First-principles data

Task: estimate the LDA result for the (100) surface of TaMoSi (space group Pnma) (10.2 Å film).
Answer: density of electronic states g(E) within roughly 0.2 eV on either side of the Fermi level 0.757 states/eV per atom

Task: estimate the HSE06+D3(BJ) result for Hf2TaS5Te (space group Cm).
Answer: density of electronic states g(E) within roughly 0.2 eV on either side of the Fermi level 0.260 states/eV per atom

Q: What does PBEsol give for MoTa₃(110) surface (space group Fm3̄m, No. 225) (9.2-Å-thick slab)?
A: The density of electronic states g(E) within roughly 0.2 eV on either side of the Fermi level is 0.999 states/eV per atom.

Q: What does HSE06 give for Al₄RhRu₃(110) surface (space group P4/mmm, No. 123) (8.4-Å-thick slab)?
A: The density of electronic states g(E) within roughly 0.2 eV on either side of the Fermi level is 0.455 states/eV per atom.